HSE06 on r²SCAN geometries gives a Ga atom (with a share of the trapped electrons; neighbours O at 1.84, 1.88 and 1.97 Å; nearest metal Zn at 2.52 Å; 1.47 Å from the defect) at an O vacancy (charge 0; the missing O was bonded to 1 Ga and 2 Zn; nearest metals Ga at 1.5 Å, Zn at 1.7 Å, Zn at 1.9 Å, Ga at 2.7 Å and Ga at 2.7 Å) in amorphous InGaZnO4 cooled from the melt at 270 K/ps (remark: such values missed their lab check; a learned potential made the glass; includes a lasting rearrangement of the glass; the sign means little, as η is near 1) a quadrupole coupling C_Q of ⁷¹Ga of -16.4 MHz and a field-gradient asymmetry η of 0.91.